Computed values

Calculations on MgS3SeZn3 in Amm2 (-3% biaxial strain parallel to (001)) with DFT-PBEsol yield a volume of 20.3 A^3/atom.

With DFT-PBEsol, we obtain for HNaTe in P21/m a volume of 23.1 A^3/atom.